Calculated properties

Crystal  System  Method  Remark  Result
bare (111) face of copper  reaction [C6H6N]* + HfCp(OMe)3 → OMe* + [C6H6N]Hf(C5H5)(OMe)2 (HfCp(OMe)3 = (cyclopentadienyl)trimethoxohafnium) at a full inhibitor layer of aniline (bound by aniline → C6H6N* + ½ H2; 5.4 per nm²), 1.48 nm² supercell, gas pressure 10 Pa  transition-state theory on rev-vdW-DF2//r2SCAN+rVV10  not checked against measurements; a surface atom is drawn up, over an unknown barrier; no saddle was found; the products lie above the transition state; with estimated vibrations  log10 of the reaction probability per collision (250 °C) -17.3
hydroxylated hexagonal La2O3(0001), with 10.0 OH per nm²  MoO2Cl2 adsorbed on a full inhibitor layer of aniline (bound by aniline + OH* → C6H6N* + H2O; 3.3 per nm²), less one molecule per cell,, 1.20 nm² cell  HSE06-D3(BJ)//r2SCAN+rVV10  not checked against measurements; includes a rearrangement of the surface; the slab has a lower form; the surface has many forms, and lower ones may exist  molecular adsorption energy (negative if bound) -1.72 eV
OH-terminated monoclinic HfO2(-111) (2.3 terminal and 2.3 bridging OH nm⁻²)  reaction C3H9OSi* + H* → C3H10OSi at a full inhibitor layer of (dimethylamino)trimethylsilane (bound by SiMe3(NMe2) + H* → SiC3H9* + C2H7N; 3.1 per nm²), 1.31 nm² supercell  optB88-vdW//r2SCAN+rVV10  r2SCAN+rVV10 missed its lab check on layers' densities and losses  reaction energy (to the adsorbed products) 0.59 eV; reaction energy (to the separated products) 1.95 eV; desorption energy of the gaseous product 1.35 eV
α-cristobalite SiO2(101) slab terminated with NH2 at 4.9 groups/nm²  reaction N-H* + Hf(MeCp)2Me(OMe) → N-Hf(MeCp)2Me* + MeOH (Hf(MeCp)2Me(OMe) = methoxo(methyl)bis(methylcyclopentadienyl)hafnium), 1.63 nm² supercell, gas pressure 10 Pa  transition-state theory on rev-vdW-DF2//r2SCAN+rVV10  this method missed its lab check on sticking probabilities; the slab has a lower form; the surface is metastable, as it has a lower form  log10 of the net rate per site in s⁻¹, ignoring competing reactions (150 °C) -10.3; log10 of the net rate per site in s⁻¹, ignoring competing reactions (250 °C) -9.1; log10 of the net rate per site in s⁻¹, ignoring competing reactions (350 °C) -8.4; log10 of the net rate per site in s⁻¹, ignoring competing reactions (450 °C) -7.8
bare Rh(111)  reaction [C5H14NSi]* + Ru(EtCp)2 → EtCp* + [C5H14NSi]Ru(EtCp)* (Ru(EtCp)2 = bis(ethylcyclopentadienyl)ruthenium) at a full inhibitor layer of (dimethylamino)trimethylsilane (bound by SiMe3(NMe2) → SiC5H14N* + ½ H2; 2.0 per nm²), 0.99 nm² cell  optB88-vdW//r2SCAN+rVV10  not checked against measurements; from a constrained structure, not a true saddle; its electronic state is in doubt; r2SCAN+rVV10's magnetism here may be an artefact  transition-state energy (relative to the separated reactants) 4.84 eV
amorphous MoO3 with 4.1 OH/nm² (model of the native oxide on Mo)  tetrakis(dimethylamido)hafnium adsorbed on a full inhibitor layer of butylphosphonic acid (bound by BuPO3H2 + OH* → PC4H10O3* + H2O; 3.4 per nm²), 1.46 nm² supercell  HSE06-D3(BJ)//r2SCAN+rVV10  not checked against measurements; includes a rearrangement of the surface; its electronic state is in doubt; one patch of a glass that a learned potential made  molecular adsorption energy (negative if bound) -1.19 eV
W(110)-(2×1)-O (0.5 ML, threefold hollow sites)  reaction Ru(tmm)(CO)3 → Ru(CO)3* + tmm* (Ru(tmm)(CO)3 = tricarbonyl(trimethylenemethane)ruthenium), 1.13 nm² supercell, gas pressure 10 Pa  transition-state theory on r2SCAN+rVV10  this method missed its lab check on sticking probabilities; a bond of the adsorbed molecule is much longer than in the gas; a lower, reacted state exists; a structure isn't fully relaxed; the saddle covers only part of the step; the saddle may be that of another motion; with estimated vibrations  log10 of the prefactor of the reaction from the adsorbed state in s⁻¹ (250 °C) 13.0; log10 of the rate constant of the reaction from the adsorbed state in s⁻¹ (250 °C) 1.3
bare Ru(10-10)  inhibitor layer of butanethiol (bound by BuSH → C4H9S* + ½ H2), 0.92 nm² cell  optB88-vdW//r2SCAN+rVV10  r2SCAN+rVV10 missed its lab check on layers' densities and losses; its electronic state is in doubt  saturation coverage (until sites run out or further molecules gain over 2.0 eV less than the first) 6.5 molecules per nm²
amorphous Al2O3 with 7.2 OH per nm², carrying the product of O-H* + RuCpEt(CO)2 → O-RuEt(CO)2* + CpH  reaction RuEt(CO)2* + H2 → RuH(CO)2* + C2H6, 1.11 nm² supercell  rev-vdW-DF2//r2SCAN+rVV10  not checked against measurements; a higher saddle may lie on the way; one patch of a glass that a learned potential made; the precursor's own reaction is doubtful; the slab has a lower form  activation barrier (from the adsorbed state) 0.65 eV; transition-state energy (relative to the separated reactants) 0.59 eV
amorphous WO3 with 4.1 OH per nm² (a model of tungsten's native oxide)  reaction O-H* + MoCl5 → O-MoCl4* + HCl at a full inhibitor layer of 3-hexyne (bound by hexyne + H* → C6H11*; 2.7 per nm²), less one molecule per cell,, 1.46 nm² cell, gas at 10 Pa  transition-state theory on HSE06-D3(BJ)//r2SCAN+rVV10  not checked against measurements; from a constrained structure, not a true saddle; one patch of a glass that a learned potential made; the products lie above the transition state; with estimated vibrations  Arrhenius activation energy of the reaction from the adsorbed state (400 °C) 1.02 eV; log10 of the rate constant of the reaction from the adsorbed state in s⁻¹ (400 °C) 6.4; log10 of the reaction probability per collision (400 °C) -5.0
TiN(111) with a full monolayer of O at the next-layer N lattice sites and 1/3 ML H bonded to O  reaction Ru(PhEt)(Et-chd) → C16H21Ru* + H* (by C-H scission; Ru(PhEt)(Et-chd) = (1-ethyl-1,4-cyclohexadiene)(ethylbenzene)ruthenium), 0.93 nm² supercell, gas pressure 10 Pa  transition-state theory on optB88-vdW//r2SCAN+rVV10  r2SCAN+rVV10 missed its lab check on sticking probabilities; crowded by its periodic images; with estimated vibrations  log10 of the rate constant of the reaction from the adsorbed state in s⁻¹ (250 °C) -19.6
bare (110) face of molybdenum  reaction Ta(NtBu)(NMe2)3 → C10H26N4Ta* + H* (by C-H scission; Ta(NtBu)(NMe2)3 = (tert-butylimido)tris(dimethylamido)tantalum) at a full inhibitor layer of aniline (bound by aniline → C6H6N* + ½ H2; 2.6 per nm²), 1.54 nm² supercell  optB88-vdW//r2SCAN+rVV10  not checked against measurements; an unconfirmed saddle  transition-state energy (relative to the separated reactants) 0.75 eV; activation barrier (from the adsorbed state) 1.87 eV; shift of the transition-state energy by the inhibitor (inhibited less uninhibited surface, each at its best site) 3.60 eV